With rev-vdW-DF2, we obtain for TaCp adsorbed on N-terminated ε-TaN(10-11) a shortest bond from adsorbate Ta to surface N of 2.03 Å, a shortest bond from adsorbate Ta to surface Ta of 2.85 Å, a shortest bond from adsorbate C to surface Ta of 2.67 Å, a longest Ta-C bond length within the adsorbate of 2.42 Å and a longest C-C bond length within the adsorbate of 1.46 Å.